hybrid DFT (HSE06) run on (111)-oriented Ca₆Mg₂O surface (Fm3̄m, #225), 17.5 Å thick finished: mean density of states in a window of roughly ±0.2 eV centred on E_F = 0.661 states/eV per atom
hybrid DFT (HSE06) run on Sc₃Pt₃CuGe₂ (P6̄2m, #189) (remark: doubtful: it includes the strain energy of another functional's geometry) finished: enthalpy of formation = -1.10 eV/atom
DFT (PBEsol) run on FePt5 (P-62m) finished: C13 = 200.9 GPa, C33 = 390.6 GPa, C44 = 60.13 GPa, largest atomic spin magnetic moment = 3.261 Bohr magnetons, Poisson's ratio ν_H in the Hill approximation = 0.366, longitudinal sound speed in the polycrystalline material = 4.348 km/s
DFT (PBEsol) run on Rb₂Be₈AsP₅ (P2/m, #10) finished: hole effective mass (harmonic mean over directions) = 0.373 mₑ, E_mix (ref. RbBe₄P₃ and RbBe₄As₃, both R3̄m) = 2.982 meV per atom
TASK run on BaPt2Ga2 (P4/nmm) finished: mean density of states in a window of roughly ±0.2 eV centred on E_F = 0.460 states/eV per atom
DFT (PBEsol) run on MgRh₃In₂ (P3̄m1, #164), Pb_In center, 1 of 12 replaced finished: mean density of states in a window of roughly ±0.4 eV centred on E_F = 0.281 states/eV per atom
DFT (PBEsol) run on GaAl₃As₃Sb (P3m1, #156) finished: enthalpy of formation = -0.29 eV/atom
DFT (r2SCAN) run on Ti9VSi6 (P312), neutral V interstitial, 32-atom cell, from the pure elements finished: E_f = 2.71 eV
DFT (r2SCAN) run on BaPd₂Al (R3̄m, #166), V_Pd⁰ center, 52-atom simulation cell finished: average outward displacement of the defect's nearest neighbors = -0.040 angstrom, largest displacement magnitude among host-lattice atoms = 0.172 angstrom
HSE12s run on Ti3Ir2NiAl3 (P-62m), Si substituting for Al, 1 in 9 finished: mean density of states in a window of roughly ±0.4 eV centred on E_F = 0.183 states/eV per atom
DFT (PBEsol) run on CuGa₃P₂S₂ (P4̄m2, #115) finished: atomic volume = 19.2 Å³/atom
vdW-DF-C09 run on (001)-oriented Mn₆FeCo₅ surface (Immm, #71), 17.8 Å thick finished: WF = 4.66 eV
DFT (PBEsol) run on (101̄0)-oriented Y₆FeSn₂ surface (P6̄2m, #189), 20.9 Å thick finished: E_surf = 1.16 J m⁻²
MACE-MPA-0+D3(BJ) (machine-learned potential) run on La₂GeBr₂ (C2/m, #12) finished: K_0 = 20 GPa
DFT (r2SCAN) run on Cr₄Al₁₃Si₄ (I4̄m2, #119), As_Si center, 1 of 8 replaced finished: mean density of states in a window of roughly ±0.4 eV centred on E_F = 0.337 states/eV per atom, electron spin polarization in an energy window around E_F = -3.31 %, net spin magnetisation per cell = 3.967 Bohr magnetons, largest atomic spin magnetic moment = 0.610 Bohr magnetons
r2SCAN+rVV10 run on (101̄0)-oriented Sc₂ZrAl₆ surface (P6/mmm, #191), 13.3 Å thick finished: WF = 4.38 eV
DFT (r2SCAN) run on Hf₅ZrTi₂N₄ (P1, #1) finished: mean density of states in a window of roughly ±0.4 eV centred on E_F = 0.425 states/eV per atom
DFT-LDA run on (110)-oriented Nb₂WMo surface (F4̄3m, #216), 6.8 Å thick (remark: doubtful: it includes the strain energy of another functional's geometry) finished: E_surf = 3.08 J m⁻²
r2SCAN+rVV10 run on Ga4VO8 (C2/m) finished: largest atomic spin magnetic moment = 0.864 Bohr magnetons
N12 run on Mg₆In₂Ga (P6̄2m, #189) (remark: doubtful) finished: mean density of states in a window of roughly ±0.4 eV centred on E_F = 0.316 states/eV per atom
DFT (PBEsol) run on (110)-oriented PtAgO₂ surface (C2/m, #12), 8.8 Å thick finished: WF = 5.61 eV
hybrid DFT (HSE06) run on Mg2ZrRh (I4/mmm) finished: mean density of states in a window of roughly ±0.2 eV centred on E_F = 0.418 states/eV per atom
DFT-LDA run on Zr₂ScFe₂Cu (I4mm, #107) (remark: doubtful: it includes the strain energy of another functional's geometry) finished: E_mix (ref. Sc₃Fe₂Cu and Zr₃Fe₂Cu, both P4/mmm) = -19.97 meV per atom
hybrid DFT (HSE06) run on NiAs-type NbS, N_S center, 1 of 18 replaced finished: energy of substitution = 1.12 eV